r²SCAN+rVV10 predicts that Ag₂HgS₃SeSn [Cm, #8] has a net magnetization of 0.0 μB per atom.
phonons at Γ and the response to a field (r²SCAN) predicts that Cu₂MgS₂Se₂Si [C2, #5] has an εs (AMSET input) of 8.8 and an effective polar phonon energy of 39 meV.
r²SCAN+rVV10 gives Al₂AsSb [I4̄2d, #122] a net magnetization of 0.0 μB per atom.
r²SCAN+rVV10 gives Ag₂GeHgSe₄ [I4̄2m, #121] a D_calc of 6.40 g/cm^3, an energy above the convex hull of competing phases of 23 meV atom⁻¹ and an E_coh per atom of 2.96 eV atom⁻¹.
isotropic Eliashberg theory in r²SCAN predicts that C₇Mo₂Sc₅ [Cmmm, #65] has a Tc (isotropic Migdal–Eliashberg) of 0.0 K.
vdW-DF-cx gives Y3Te2S [P-3m1] a net magnetization of 0.0 μB per atom.
r2SCAN meta-GGA predicts that the (011) surface of Cs2Te3 [Pnma] has an E_vac − E_VBM of 3.6 eV.
r2SCAN meta-GGA predicts that the (120) facet of As₂CrFe [Pnnm, #58] (remark: perhaps lowered by a distortion) has a surface formation energy of 1.0 J m-2.